{"compound": "hydroxylated (101) face of α-cristobalite SiO2 with 4.9 OH nm⁻² present as single silanols", "system": "band of the bend of OH bonded to Mo (one mode per cell) at the reacting site before the step O-MoCl3(OH)* + H2O → O-MoCl2(OH)2* + HCl (earlier: MoCl5 binds at O-H and loses Cl as HCl, then H2O replaces the grafted group's Cl with OH, releasing HCl), 1.6 nm² per periodic cell", "method": "r2SCAN+rVV10", "remark": "not checked against measurements", "integrated IR absorption intensity per cell, polarised along the surface normal [km/mol]": 0.0}